DFT (r2SCAN) run on HfTi2Ni4Sb4 (I-42m), at 600 K finished: wavenumber below which modes carry 50% of the heat in a polycrystal with 100 nm grains = 64 cm^-1, wavenumber below which modes carry 90% of the heat in a polycrystal with 100 nm grains = 140 cm^-1